First-principles data

a-InGaZnO$_4$ model prepared by cooling at 270 K/ps, O atom (bonded to 1 In, 1 Ga and 1 Zn; 3.32 Å from the defect) at an O vacancy (charge 0; the missing O was bonded to 2 In and 1 Zn; nearest metals Zn at 1.7 Å, In at 1.8 Å, In at 2.3 Å, Ga at 3.2 Å and Ga at 3.2 Å) by r2SCAN (remark: such values missed their lab check; a learned potential made the glass) → ¹⁷O quadrupole coupling C_Q (eQV_zz/h) 4.59 MHz, quadrupole asymmetry parameter η 0.05
amorphous 1:1:2 indium-gallium-zinc oxide, O atom (bonded to 1 In, 1 Ga and 2 Zn at 1.89 to 2.49 Å), no defects, quench #2 by HSE06 on r2SCAN geometries (remark: such values missed their lab check; a learned potential made the glass) → ¹⁷O quadrupole coupling C_Q (eQV_zz/h) 4.32 MHz
amorphous 2:1:1 indium-gallium-zinc oxide, O atom (bonded to 2 Ga and 2 Zn; 3.25 Å from the defect) at an O vacancy (charge 0; the missing O was bonded to 2 In and 2 Zn; nearest metals Zn at 1.6 Å, Zn at 1.9 Å, In at 2.1 Å, In at 2.5 Å and Ga at 3.4 Å) by LAK on r2SCAN geometries (remark: such values missed their lab check; a learned potential made the glass) → ¹⁷O quadrupole coupling C_Q (eQV_zz/h) 1.77 MHz